{"compound": "tetragonal Sc3MnNi2", "space_group": "P4/mmm", "method": "MACE-MPA-0 (machine-learned potential)", "bulk modulus [GPa]": 68}
{"compound": "Zr5CN4", "space_group": "Immm", "method": "PET-OMAD-S (machine-learned potential)", "bulk modulus [GPa]": 232}
{"compound": "orthorhombic V4Cr3Ru", "space_group": "Pmmm", "method": "DFT-HSE06", "bulk modulus [GPa]": 263}
{"compound": "tetragonal La3Co2Si2N3", "space_group": "I4/mmm", "method": "PET-OMat-S (machine-learned potential)", "bulk modulus [GPa]": 136}
{"compound": "orthorhombic Ga5P2AsSb2", "space_group": "Imm2", "method": "MACE-MPA-0 (machine-learned potential)", "bulk modulus [GPa]": 60}
{"compound": "tetragonal MgZn2WN4", "space_group": "I-42m", "method": "PET-OMat-S (machine-learned potential)", "bulk modulus [GPa]": 132}
{"compound": "tetragonal MoSiC2", "space_group": "P-4m2", "method": "DFT-PBEsol", "bulk modulus [GPa]": 217}
{"compound": "monoclinic PtCu2Ag3", "space_group": "Cm", "method": "PET-OMAD-S (machine-learned potential)", "bulk modulus [GPa]": 146}
{"compound": "tetragonal Cs2MoOF5", "space_group": "I4mm", "method": "DFT-PBEsol", "bulk modulus [GPa]": 15}
{"compound": "tetragonal ZrGa2Al", "space_group": "I-4m2", "method": "DFT-PBEsol", "bulk modulus [GPa]": 111}
{"compound": "tetragonal La2PdGa10", "space_group": "I4/mmm", "method": "DFT-PBEsol", "bulk modulus [GPa]": 82}
{"compound": "CaCd2SbBr3", "space_group": "P4/mmm", "method": "DFT-PBEsol", "bulk modulus [GPa]": 38}
{"compound": "KLiMnCl6", "space_group": "P312", "method": "PET-OMat-S (machine-learned potential)", "bulk modulus [GPa]": 14}
{"compound": "rosiaite (PbSb2O6)", "method": "DFT-r2SCAN", "bulk modulus [GPa]": 108}
{"compound": "monoclinic AuZn5", "space_group": "P21/m", "method": "PET-MAD-S 1.6 (machine-learned potential)", "remark": "doubtful", "bulk modulus [GPa]": 89}
{"compound": "trigonal PdNiCuIn2", "space_group": "P3m1", "method": "DFT-PBEsol", "bulk modulus [GPa]": 119}
{"compound": "CdHg2SeTe2", "space_group": "Imm2", "method": "Stillinger-Weber (force field)", "bulk modulus [GPa]": 45}
{"compound": "tetragonal BeZnTe2", "space_group": "I-42d", "method": "PET-OMAD-S+D3(BJ) (machine-learned potential)", "bulk modulus [GPa]": 59}
{"compound": "tetragonal Pd4Au4Ag", "space_group": "I4/mmm", "method": "DFT-PBEsol", "bulk modulus [GPa]": 181}
{"compound": "monoclinic Y2Fe2CSn2", "space_group": "C2/m", "method": "DFT-r2SCAN", "bulk modulus [GPa]": 101}
{"compound": "SrMnRhGe2", "space_group": "I-4m2", "method": "DFT-PBEsol", "bulk modulus [GPa]": 89}
{"compound": "hexagonal CaPt3Al2", "space_group": "P6/mmm", "method": "SevenNet-0 (machine-learned potential)", "bulk modulus [GPa]": 137}
{"compound": "orthorhombic Ru2SnPb3", "space_group": "Fmm2", "method": "SevenNet-l3i5 (machine-learned potential)", "bulk modulus [GPa]": 89}
{"compound": "Sr2NH", "space_group": "Fd-3m", "method": "PET-OMAD-S (machine-learned potential)", "bulk modulus [GPa]": 46}
{"compound": "SrEuMg2Bi4", "space_group": "Cmcm", "method": "MACE-MPA-0 (machine-learned potential)", "bulk modulus [GPa]": 32}
{"compound": "tetragonal ScTiSi", "space_group": "P4/nmm", "method": "optPBE-vdW", "bulk modulus [GPa]": 102}
{"compound": "orthorhombic BaNiGe", "space_group": "Cmce", "method": "DFT-PBEsol", "bulk modulus [GPa]": 58}
{"compound": "tetragonal Sc5Ni4Zn", "space_group": "P4/mmm", "method": "DFT-PBEsol", "bulk modulus [GPa]": 110}
{"compound": "tetragonal SrPt3Ga4", "space_group": "P4/mmm", "method": "BEEF-vdW", "bulk modulus [GPa]": 85}
{"compound": "CrMoPt6", "space_group": "P-6m2", "method": "DFT-PBEsol", "bulk modulus [GPa]": 275}
{"compound": "rhombohedral V6WO12", "space_group": "R-3", "method": "DFT-PBEsol", "bulk modulus [GPa]": 225}
{"compound": "MgZnSiGeP4", "space_group": "I-4", "method": "PET-OMat-S (machine-learned potential)", "bulk modulus [GPa]": 71}